Crystal & Space group & Method & Absorptive part of the interband relative permittivity at 0.5 eV & Absorptive part of the interband relative permittivity at 0.75 eV & Absorptive part of the interband relative permittivity at 1 eV & Absorptive part of the interband relative permittivity at 1.25 eV & Absorptive part of the interband relative permittivity at 1.5 eV & Absorptive part of the interband relative permittivity at 2 eV \\
\hline
Nb3Mo & Fm-3m & DFT-r2SCAN & 41 & 22 & 21 & 17 & 22 & 22 \\